| Formula | Symmetry | Case | Functional | Remark | Result |
|---|---|---|---|---|---|
| ScAu2Zn | Fm-3m | Nb substituting for Sc, 25% Nb | r²SCAN+SOC | - | density of states within about 0.4 eV of the Fermi energy 0.445 states/eV per atom |
| Pd4GaAl3 | R3 | neutral Ga-on-Pd antisite (13-fold site), 32-atom cell | DFT-HSE06 | - | density of states within about 0.4 eV of the Fermi energy 0.137 states/eV per atom |
| Ba2OS3Sr2 | I4/mmm, No. 139 | - | DFT-HSE06 | - | density 4.181 g/cm³; mean NN distance 2.834 Å; a 6.145 Å; c lattice constant 11.83 Å; avg. distance from O to its 6 NNs 2.912 Å; avg. distance from S to its 6 NNs 3.084 Å |
| AuTe2Cl | Cm | (010) surface, 4.0 Å film | DFT-PBEsol | - | E_vac − EF 5.4 eV |
| WMoSeTe3 | Pmn21 | - | HSEsol | - | calculated smallest direct gap 1.276 eV; orientationally averaged effective hole mass (harmonic average) 1.315 m_0 |
| MnS2 | P-3m1 | sheet, 1 layer | r²SCAN+rVV10 | - | cleaving energy 0.3 J m-2 |
| Mg2In5Bi | Pbam | (100) surface, 16.9 Å film | PET-MAD-S 1.6 (machine-learned potential) | doubtful: the cells may differ in a second way, such as a distortion that only some of them made, so their differences needn't come from the stated change | surface energy per unit area 0.4 J m-2 |
| CaP3Rh4 | P4/mmm, No. 123 | neutral missing Rh atom (v_{Rh}), cell size N_atoms = 32 | DFT-r2SCAN | - | density of states within about 0.4 eV of the Fermi energy 0.376 states/eV per atom |
| Hf3C2 | R-3m | (11-20) surface, 6.5 Å film | HISS | doubtful: it includes the strain energy of another functional's geometry | surface energy per unit area 3.1 J m-2 |
| Ir5Sc4Y | P4/mmm, No. 123 | - | DFT-HSE06 | - | calculated VBM–CBM gap 0.0 eV |
| GaIr3La2 | R-3m, No. 166 | - | DFT-PBEsol | - | density of states within about 0.4 eV of the Fermi energy 0.562 states/eV per atom |
| PtTi2 | I4/mmm, No. 139 | - | DFT-HSE06 | - | calculated VBM–CBM gap 0.0 eV |
| HfNb2Mo | F-43m | Zr substituting for Hf, 1 in 8 | DFT-r2SCAN | - | energy of substitution 0.0 eV |
| Au3Bi2Mg8 | Cmmm, No. 65 | - | DFT-r2SCAN | - | density of states within about 0.4 eV of the Fermi energy 0.246 states/eV per atom |
| Br6Cs2IrLi | P-3m1, No. 164 | Cl substitutional on Br (Cl_{Br}), 1 in every 18 substituted | SCAN+rVV10 | doubtful: it includes the strain energy of another functional's geometry | energy of substitution -0.3 eV |
| Ca4SnTe5 | I4/mmm | Sr substituting for Ca (site 1 of 2), 5% Sr | DFT-r2SCAN | - | a 4.534 Å; c lattice constant 32.08 Å; avg. dopant–NN distance (6 neighbors) 3.278 Å; change in cell volume per atom 0.879 % |
| HfPtSi | P2_1/m, No. 11 | - | DFT-PBEsol | - | B0 208 GPa |
| Rb2CrH5 | P4/mmm | neutral H vacancy (2-fold site), 32-atom cell, from the pure elements | DFT-r2SCAN | not the ground state | E_f 0.9 eV |
| Ti3Si5C8 | Pm | - | DFT-r2SCAN | - | calculated widest gap in the density of states around EF 1.368 eV; calculated energy gap between occupied and unoccupied states 1.368 eV |
| orthorhombic CuGeO3 | - | Sb substitutional on Cu (Sb_{Cu}), 1 in every 8 substituted | BEEF-vdW | not the ground state; doubtful: it includes the strain energy of another functional's geometry | energy of substitution -1.3 eV |
| BaSrMn2O5 | P4/mmm | Zn substituting for Mn, 1 in 8 | DFT-PBEsol | not the ground state | energy of substitution 0.4 eV |
| (111) Cl6Rb2Re surface | Fm-3m, No. 225 | 17.2 Å thick film | DFT-HSE06 | not the ground state | calculated VBM–CBM gap 3.0 eV |
| O5SiTiZn | Cc, No. 9 | Bi substitutional on Si (Bi_{Si}), 1 in every 4 substituted | PET-OMat-S (machine-learned potential) | - | energy of substitution 6.9 eV |
| Rb4NaAgLi2Te4 | I-42m | - | DFT-PBEsol | - | me* 0.20 m_0 |